Computed values

PtPd5Ag4 (P4/mmm), (110) face, 7.9 Å film
functional: HSE06
remark: doubtful: it includes the strain energy of another functional's geometry
surface energy σ: 1.21 J/m²

RhPt3 (R-3m), (11-20) face, 6.9 Å film
functional: vdW-DF-cx
remark: doubtful: it includes the strain energy of another functional's geometry
surface energy σ: 2.73 J/m²

CsMgTlCl6 (P312), (11-20) face, 6.6 Å film
functional: r2SCAN+SOC
remark: doubtful: it includes the strain energy of another functional's geometry
surface energy σ: 0.14 J/m²

Cr5Al (Cmmm), (100) face, 8.2 Å film
functional: N12
remark: doubtful: it includes the strain energy of another functional's geometry
surface energy σ: 3.01 J/m²

La2Cu3Al (P63/mmc), (10-10) face, 4.8 Å film
functional: r2SCAN+SOC
remark: doubtful: it includes the strain energy of another functional's geometry
surface energy σ: 0.97 J/m²

PbCdSnS3 (P3m1), (11-20) face, 6.0 Å film
functional: PBEsol
surface energy σ: 0.47 J/m²

ScInAl2N4 (P3m1), (11-20) face, 6.6 Å film
functional: r2SCAN
surface energy σ: 1.54 J/m²

Rb2K2CdP2 (R-3m), (11-20) face, 14.5 Å film
functional: SG4
remark: doubtful: it includes the strain energy of another functional's geometry
surface energy σ: 0.25 J/m²

RuIrO4 (Cmmm), (010) surface, 12.6 Å film
functional: SevenNet-l3i5 (machine-learned potential)
surface energy σ: 1.10 J/m²

Ca3IrAl3Si2 (P-62m), (10-10) surface, 5.9 Å film
functional: r2SCAN
surface energy σ: 1.23 J/m²

Ti2GaC (R-3m), (11-20) face, 4.6 Å film
functional: r2SCAN
surface energy σ: 2.54 J/m²

Sr3SiO (Pnma), (100) surface, 3.5 Å film
functional: PBEsol
surface energy σ: 0.72 J/m²

La3CoGa3Ge2 (P-62m), (10-10) surface, 12.4 Å film
functional: r2SCAN
surface energy σ: 0.88 J/m²

K2TlBr3 (Immm), (010) face, 6.5 Å film
functional: PBEsol
surface energy σ: 0.10 J/m²

VB3 (R-3m), (11-20) face, 5.8 Å film
functional: PBEsol
surface energy σ: 3.53 J/m²

Sr3PdCu (P21/m), (100) surface, 14.1 Å film
functional: N12
remark: doubtful: it includes the strain energy of another functional's geometry
surface energy σ: 0.51 J/m²